Simulation summary

the reaction Ru(C6H6)(tmm)* → Ru(cyclo[CCHCHCHCHCH])(tmm)* + H* on Ru(0001) precovered with 10.1 H per nm², 1.59 nm² cell, tmm: trimethylenemethane / RPBE//rev-vdW-DF2 (remark: the barrier may be too high, as the path starts above the reactants' lowest state; the search may have missed a lower arrangement of the layer) / TS energy shift, covered minus clean surface, gas-referenced 0.06 eV
reaction Ir(C2H4)2(acac)* → Ir(C2H4)(acac)* + C2H4* on Ir(111) precovered with 15.5 Zn per nm², 1.61 nm² cell, acac: acetylacetonate / RPBE//rev-vdW-DF2 (remark: it binds differently on the clean surface; the clean surface's value is doubtful) / TS energy shift, covered minus clean surface, gas-referenced 1.05 eV
CH₃CH₂I* dissociation to CH₃CHI* + H* on N(CH₃)₂/Mo(110) with 4.5 N(CH₃)₂ species/nm², surface cell area 1.12 nm² / optB88-vdW//rev-vdW-DF2 (remark: the same calculation in rev-vdW-DF2 missed its lab check on clean surfaces' barriers; the layer rearranges into a higher form than its reference, and a lower one may exist; the clean surface's value is doubtful; a reactant or product has no intact minimum; further bonds break past the saddle) / TS energy shift, covered minus clean surface, gas-referenced 2.28 eV